Simulation summary

PBEsol against the same mixture run on NiAs-type PtSb in P63/mmc, compare: mixture finished: energy in PBEsol above the mixture of its competing phases = -29 meV per atom
PBEsol against the same mixture run on W4MoC5 in P-6m2, compare: mixture finished: energy in PBEsol above the mixture of its competing phases = 1 meV per atom
PBEsol against the same mixture run on WNiP in P-62m, compare: mixture finished: energy in PBEsol above the mixture of its competing phases = -7 meV per atom
PBEsol against the same mixture run on Be2MgH6 in Ibam, compare: mixture finished: energy in PBEsol above the mixture of its competing phases = 26 meV per atom
PBEsol against the same mixture run on ZnBe5N4 in P3m1, compare: mixture finished: energy in PBEsol above the mixture of its competing phases = 54 meV per atom
PBEsol against the same mixture run on Cs4SrCl6 in R-3c, compare: mixture finished: energy in PBEsol above the mixture of its competing phases = -16 meV per atom
PBEsol against the same mixture run on Ru7B3 in P63mc, compare: mixture finished: energy in PBEsol above the mixture of its competing phases = 71 meV per atom
PBEsol against the same mixture run on TlSc3B in Pm-3m, compare: mixture finished: energy in PBEsol above the mixture of its competing phases = 99 meV per atom